Calculated properties

| Compound | Symmetry | System | Method | Remark | Result |
|---|---|---|---|---|---|
| non-crystalline LaAlO3 | - | reaction Al-O + CH3OH → Al-OCH3 + H-O of one molecule with one Al-O bond, single representative site, bond length 1.81 Å, nearest neighbors 4 O for the attacked Al and 2 Al and 2 La for the leaving O, whose other bonds lie at 94°, 97° and 158° to the breaking bond | PBE0-D3(BJ) on r2SCAN+rVV10 geometries | the same calculation in r2SCAN+rVV10 missed its lab check on reaction energies; a learned potential made the glass; other bonds change too; the search is unsure in glasses with a metal; the attacked bond doesn't fully break | reaction energy relative to the gas-phase molecule and the pristine glass (negative = exothermic) 1.62 eV |
| AlN | - | Sr_Al defect, charge +1, spin 1, about Cs symmetry, nucleus: Al with 4 N at 1.87 to 1.90 Å, 4.5 Å from the atom with the most spin, mean of 2 alike | r2SCAN on HSE06 geometries | - | aluminum-27 nuclear quadrupole coupling eQV_zz/h -2.11 MHz; N↑ − N↓ in the atom's Voronoi cell 0.006 electrons |
| bare non-crystalline Al2O3 | - | surface Al atom (bonded to 5 O; 2.5 Å below the adsorbate-free surface's top heavy atom) beside intact adsorbed RuCp2, surface coverage 0.90 nm⁻² | PBEsol ΔSCF on r2SCAN+rVV10 geometries | its lab check passed, but had no case like this; one small patch, and a learned potential made the glass; a bond of the surface opens | XPS chemical shift of Al 2p3/2 from the substrate component 0.16 eV |
| WC | P-6m2 | WC-type structure, under a constant hydrostatic pressure of 8 GPa, in tension along [2-1-10], other stresses relaxed, stress and strain counted from the hydrostatic state | DFT (r2SCAN) | - | tensile stress (true) at 15% extension 62.7 GPa; tensile stress (true) at 17.5% extension 67.4 GPa; tensile stress (true) at 20% extension 70.7 GPa; tensile stress (true) at 22.5% extension 72.0 GPa; tensile stress (true) at 25% extension 71.7 GPa; tensile stress (true) at 27.5% extension 70.6 GPa |
| rhombohedral BaTiO3 | R3m, rhombohedral | Au_Ti defect | DFT (r2SCAN) | - | gold Bader net charge at a total defect charge of +1 1.67 e; gold Bader net charge at a total defect charge of 0 1.44 e; gold Bader net charge at a total defect charge of -2 0.95 e; gold Bader net charge at a total defect charge of -3 0.60 e |
| TS1 for In-As hydrolysis of In(OH)2(H2O)-AsH2 (InAs cluster model) in water | - | 6 further explicit waters, in pure water, hydrolysis; at this point: 2 H transfers | B3LYP-D4/C-PCM | - | In-As bond distance (bond to the leaving group) 2.598 Å; imag. freq. (abs. value) 996 cm^-1 |
| oxygen vacancy near the a-La2O3/a-SiO2 interface | - | at a depth of 5.8 Å in amorphous SiO2 from interface 2, 2-fold coordinated by Si | DFT (r2SCAN) | one site in one model; shallow levels aren't counted; includes a wider rearrangement of the stack | q(EF = E_VBM), a-La2O3 2 e; equilibrium defect charge in the n-type limit, EF = EC of amorphous La2O3 0.00 e |
| non-crystalline Ga2O3 | - | reaction Ga-O + HBr → Ga-Br + H-O of one molecule with one Ga-O bond, one bond chosen as representative, 1.84 Å long, coordination 4 O at the attacked Ga and 3 Ga at the leaving O, angles to the bond at that O 114° and 114° | PBE0-D3(BJ) on r2SCAN+rVV10 geometries | a learned potential made the glass; the molecule falls apart with no barrier; the attacked bond doesn't fully break | calculated Eg(Γ) of the product cell 3.94 eV |
| CdF2(111) | - | ligand transfer F* + TiCl4 → Cl* + TiFCl3, which hands Cl to a top Cd atom (originally bonded to 7 F), cell area 1.50 nm² | r2SCAN+rVV10 | - | interatomic Cl-Cd distance in the activated complex (bond made by the reaction) 2.80 Å; interatomic Ti-F distance in the activated complex (bond made by the reaction) 1.83 Å; titanium-chlorine distance in the transition-state geometry, for the bond that breaks 2.62 Å; F–Cd separation at the saddle point (shortest of 3 bonds broken in the reaction) 2.33 Å; length of the longest of 3 scissile F-Cd bonds in the transition-state geometry 4.51 Å; lower bound on the magnitude of the transition-state imaginary frequency 98 cm^-1 |
| formation of Co(CH3C(O)CHC(CH2)O)(acac)2* + H* from Co(acac)3* on Co(0001) | - | acac: acetylacetonate | rev-vdW-DF2 | this method missed its lab check; close to its periodic image, so may depend on the cell's size; the barrier may be far too high, as the path may not begin at the reactant's lowest pose; it probably has a faster way to split | ETS − EIS, with the adsorbed reactant as initial state 0.61 eV; ETS − E(gas-phase reactant) -1.99 eV |
| fluorite CeO2 | - | Rh_Ce defect | DFT (r2SCAN) | the spin is unsure | unpaired electron number in the q = +5 state 2; unpaired electron number in the q = +4 state 1; unpaired electron number in the q = +1 state 0.0; unpaired electron number in the q = 0 state 1; unpaired electron number in the q = -1 state 0.0; unpaired electron number in the q = -3 state 0.0 |
| initially bare Al(100), then modified (added F: 0.8 per nm²) | - | recoil ejection of Al from the surface, kick along the outward normal to the Al atom, which has 8 Al-Al and 1 Al-F bonds to the surface and lies 1.16 Å below the highest atom, 1.27 nm² cell at 0 K | r2SCAN molecular dynamics | this method missed its lab check on differences between elements' cohesive energies; it probably has to squeeze past another atom | Eth for recoil ejection 4.89 eV; threshold recoil energy divided by the unrelaxed removal energy 1.09 |